{"compound": "monoclinic Pt2TaSe3Te3(010) surface", "space_group": "Cm", "system": "t_film = 3.8 Å", "method": "HSE06", "remark": "doubtful: it includes the strain energy of another functional's geometry", "surface formation energy [J/m^2]": 0.28}
{"compound": "tetragonal Cu2PdY3", "space_group": "P4/mmm", "method": "r²SCAN", "a [Å]": 3.474, "lattice parameter c [Å]": 10.45, "crystallographic density D_x [g/cm3]": 6.586, "average nearest-neighbor distance ⟨d_NN⟩ [Å]": 3.009, "shortest interatomic distance d_min [Å]": 3.006}
{"compound": "InAlAsSb", "space_group": "P3m1", "system": "neutral Al vacancy, 36-atom cell, from the pure elements", "method": "LDA", "remark": "doubtful: it includes the strain energy of another functional's geometry", "E_f [eV]": 2.78}
{"compound": "monoclinic ZnCd3S3Se", "space_group": "Cm", "method": "HSE06", "computed widest band gap in the vicinity of the Fermi level [eV]": 1.959, "computed occupied-unoccupied gap [eV]": 1.959}
{"compound": "triclinic Ru3Ca2O8", "space_group": "P1", "system": "Ir atom occupying a Ru lattice site (site 2 of 3), substitution level 1/6", "method": "HSE06", "remark": "doubtful: the run may have ended in a false, metastable or unconverged electronic or spin state", "computed widest band gap in the vicinity of the Fermi level [eV]": 1.501, "computed occupied-unoccupied gap [eV]": 1.501, "total magnetic moment per cell [μ_B]": 3, "largest atomic spin magnetic moment [μ_B]": 0.963}
{"compound": "tetragonal MnN (manganese mononitride)", "space_group": "I4/mmm", "system": "S atom occupying a N lattice site, substitution level 1/16", "method": "GGA-PBEsol", "DOS within ~0.4 eV of E_F [states/eV per atom]": 0.565, "spin polarization around the Fermi energy [%]": 0.11, "total magnetic moment per cell [μ_B]": 0.516, "largest atomic spin magnetic moment [μ_B]": 2.883}
{"compound": "orthorhombic Cd5Zn3SeTe7", "space_group": "Pmm2", "method": "GGA-PBEsol", "effective mass of electrons [mₑ]": 0.06}
{"compound": "tetragonal La5Ca(110) surface", "space_group": "P4/mmm", "system": "t_film = 5.1 Å", "method": "r2SCAN+SOC", "E_vac − E_F [eV]": 2.75}
{"compound": "cubic InCuCoSc", "space_group": "F-43m", "system": "neutral In vacancy, 32-atom cell, μ_i = μ_i(pure element)", "method": "MACE-MPA-0 (machine-learned potential)", "E_f [eV]": 2.85}
{"compound": "tetragonal RbCl2(100) surface", "space_group": "I4/mmm", "system": "t_film = 11.2 Å", "method": "TASK", "E_vac − E_CBM [eV]": 3.20}
{"compound": "rhombohedral Sb2S2Te", "space_group": "R3m", "system": "Bi atom occupying a Sb lattice site (next to 3 S and 3 Te), substitution level 1/14", "method": "rVV10", "substitution energy [eV]": -0.24}
{"compound": "hexagonal Zn3NiPt2La3", "space_group": "P-62m", "system": "neutral Pt-on-Zn antisite defect, 27-atom cell, μ_i = μ_i(pure element)", "method": "MACE-MPA-0 (machine-learned potential)", "E_f [eV]": -0.92}